DFT results

With r2SCANh, we obtain for monoclinic Zn₈Ta₇O₂₄(PO₄) (Pm) a theoretical E_g of 4.9 eV.

With HSE, we obtain for trigonal KCu₂AsS₄ (P3₁21) a theoretical E_g of 2.1 eV.

With r²SCAN, we obtain for tetragonal KMoO₃(OH) (P4₃) a theoretical E_g of 4.5 eV.

Calculations on tetragonal Ag₂PbZnS₄ (I-4) with r2SCAN+rVV10 yield a theoretical E_g of 0.0 eV.

With r2SCAN0, we obtain for monoclinic Ba₇Ca₁₆BeBr₄₈ (Cm) a theoretical E_g of 6.5 eV.

In the lab, ZrGe2 (oC12 (ZrSi2), Cmcm) shows a band gap of 0 eV (a metal, no gap). Calculations on hexagonal zirconium digermanide (P6₂22) with HSE yield a theoretical E_g of 0.0 eV.

Calculations on tetragonal SnGe₆Si (P-42m) with HSE yield a theoretical E_g of 0.4 eV.

With HSE, we obtain for rhombohedral thallium magnesium fluoride (R-3m) a theoretical E_g of 5.8 eV.

Calculations on KMg4As3 (P4/mmm) with r²SCAN yield a theoretical E_g of 1.4 eV.

Calculations on CsMgScSe2S (Cmcm) with HSE yield a theoretical E_g of 2.9 eV.

Calculations on perovskite potassium magnesium fluoride with HSE yield a theoretical E_g of 9.6 eV.

With HSE, we obtain for orthorhombic CsAgTe (Cmcm) a theoretical E_g of 2.5 eV.

Calculations on triclinic Ba₂Ru₇O₁₈ (P-1) with HSE yield a theoretical E_g of 1.1 eV.

Calculations on Pb2GeO4 (P42/mbc) with HSE yield a theoretical E_g of 2.9 eV.

Calculations on triclinic Sr₂Ca₃V₃O₁₃ (P-1) with HSE yield a theoretical E_g of 4.0 eV.

With HSE, we obtain for Sc2Te3 (R-3m) a theoretical E_g of 1.1 eV.

With r2SCAN+rVV10, we obtain for trigonal Cs₂Na (P-3m1) a theoretical E_g of 0.0 eV.

With G0W0 with spin-orbit coupling, we obtain for InGa3(BO3)4 (R-3) a theoretical E_g of 6.8 eV.

With r2SCAN+rVV10, we obtain for orthorhombic LaWB₄ (Cmmm) a theoretical E_g of 0.0 eV.

Calculations on monoclinic Tb₂GaAlO₆ (P2₁/c) with HSE (remark: 4f levels left out) yield a theoretical E_g of 6.9 eV.

Calculations on monoclinic CsAlSe₂ (C2/c) with HSE yield a theoretical E_g of 3.5 eV.

With r2SCAN+D4, we obtain for monoclinic Nb₂S (C2/m) a theoretical E_g of 0.0 eV.

With HSE, we obtain for orthorhombic SrCdHf₂O₆ (Pmc2₁) a theoretical E_g of 4.6 eV.

Calculations on triclinic Tl₈Al₄Si₂Te₃Se₁₁ (P1) with HSE yield a theoretical E_g of 2.2 eV.